DFT results

According to PBEsol ΔSCF on r²SCAN+rVV10 geometries, a surface Ir atom (bonded to 9 Ir, and to C of the adsorbate; 0.2 Å above the adsorbate-free surface's top heavy atom) beside intact adsorbed CoCp(CO)2 on Ir(111) (clean surface) (adsorbed at a surface density of 0.98 × 10¹⁴ per cm²) (remark: its lab check passed, but had no case like this; partly dissociated, with a bond stretched by over 18%; at best metastable, as a reacted form is lower) has a core-level Ir 4f7/2 binding energy (from the Fermi level, calibrated to one measured line) of 60.83 eV and a core-level Ir 4f7/2 binding-energy shift (relative to the substrate's own line) of 0.03 eV.